Compound & Symmetry & System & Theory & Nearest-neighbour Rh–As distance, charge state +1 [Å] & Rh off-site displacement, q = +1 [Å] & Nearest-neighbour Rh–As distance, charge state 0 [Å] & Rh off-site displacement, q = 0 [Å] & Nearest-neighbour Rh–As distance, charge state -1 [Å] & Rh off-site displacement, q = -1 [Å] \\
\hline
InAl$_{3}$As$_{4}$ & P$\bar{4}$3m, no. 215 & Rh$_{Al}$, an ordered alloy & DFT-HSE06 & 2.40 & 0.03 & 2.40 & 0.14 & 2.46 & 0.01 \\